First-principles data

## CaVMoO₆ (Cm, #8)
r2SCAN results
shear modulus: 52 GPa
Young's modulus: 133 GPa

## KNi₂P (P6₃/mmc, #194)
r2SCAN results
shear modulus: 27 GPa
Young's modulus: 70 GPa